First-principles data

compound	space group	system	method	remark	electron capture barrier Eb (classical, CCD, initial charge state q = +4) [eV]
3C-SiC	F-43m	Si_{i}, overall spin moment 0 μB when the defect charge is +4, 1 μB when it is +3	HSE06	depends on the cell's size; from an extrapolated curve; such barriers missed their lab check, and real ones can be far lower	0.92